DFT results

formula	case	theory	remark	result
an adlayer of atomic I on Ru(0001)	1.02 nm² cell	r²SCAN+rVV10//rev-vdW-DF2	-	mean formation energy per adsorbate at 6.9 per nm², against I2(g) -2.45 eV; mean formation energy per adsorbate at 7.9 per nm², against I2(g) -2.07 eV; mean formation energy per adsorbate at 8.8 per nm², against I2(g) -1.82 eV
an adlayer of atomic Si on Si/Ti-terminated C54-TiSi2(131) (axes a < b < c)	1.11 nm² cell	r²SCAN+rVV10//rev-vdW-DF2	not checked against measurements; lies above a mixture of thinner and denser layers in rev-vdW-DF2	average formation energy per adsorbate at a coverage of 3.6 nm⁻², relative to gas-phase SiH4 and H2 -0.54 eV; average formation energy per adsorbate at a coverage of 5.4 nm⁻², relative to gas-phase SiH4 and H2 -0.38 eV